With phonons at Γ and the response to a field (r2SCAN+rVV10), we obtain for monoclinic Hg2Zn2Te3Se (C2, #5) a static relative permittivity supplied to AMSET of 16.1 and an effective polar phonon energy of 14 meV.